First-principles data

| formula | symmetry | system | theory | remark | vacancy-induced change in total magnetic moment [Bohr magnetons] |
|---|---|---|---|---|---|
| ThNH | R-3m | neutral N vacancy | r2SCAN | - | 1 |
| Mg3 O4 V1 | P2/c | neutral vacant vanadium site (Va_{V}) | r²SCAN+U | - | 1 |
| Ag3 As6 Ca1 La2 Mg3 | P31m | neutral vacant La site (VLa) | r2SCAN | - | 0.00 |
| Al1 C1 N1 Zr1 | P3m1 | neutral vacant N site (VN) | r2SCAN | - | 0.67 |
| O7 Pd1 Ta2 | C2/c | neutral vacant O site (VO) | r2SCAN | - | 0.00 |
| Al2 Li1 Mg2 P1 Te4 | P2_1 | neutral vacant Mg site (VMg) | r2SCAN | - | 2 |
| In14 Se24 Te6 Zn9 | C2 | neutral vacant Te site (VTe) | r²SCAN+rVV10 | - | 0.00 |
| YNbN2 | P63/mmc | neutral N vacancy | r2SCAN | - | 1.01 |
| Ir2 Nd2 O7 | P2_1 | neutral vacant O site (VO) | r2SCAN | 4f moments left out | -0.08 |
| Ca1 Mg2 Mo1 O6 | R3 | neutral vacant O site (VO) | r2SCAN | - | 2 |
| Li2Hg3Cd6SnTe4Se8 | P-4 | neutral Cd vacancy | r²SCAN+rVV10 | - | 0.00 |
| C1 In1 Ti1 V1 | P6_3mc | neutral vacant C site (Va_{C}) | r2SCAN | - | 2.25 |
| Hg3 Se16 W8 | P-3m1 | neutral vacant Se site (VSe) | r²SCAN+rVV10 | - | 0.00 |
| BaIn3Ta4O12 | R-3m | neutral O vacancy | r2SCAN | - | 0.00 |
| LiFeIr2 | Fm-3m | neutral Fe vacancy | r2SCAN | - | 4.81 |
| spinel Y2CdS4 | Fd-3m | neutral S vacancy | r2SCAN | - | 0.00 |